A surface Zn atom (bonded to 3 O, and to C of the adsorbate; 0.3 Å above the adsorbate-free surface's top heavy atom) beside the adsorbed product of the step GaMe3 → GaMe2* + Me* on bare wurtzite ZnO(10-10) (coverage 0.75 per nm²) was studied in PBEsol ΔSCF on r²SCAN+rVV10 geometries (remark: its lab check passed, but had no case like this; its calibration, in a metal, may not carry over; the product may have lower forms), where its Zn 2p3/2 binding energy (referenced to the vacuum level of the adsorbate-free surface, calibrated to one measured line) equals 1025.84 eV.